Simulation summary

Within HSE, CuPt$_{2}$Sc (#139) is found to have a theoretical E$_{gap}$ of 0.0 eV.